Al5RuNi4 (P4/mmm)
functional: r²SCAN
V/N: 12.1 Å3/atom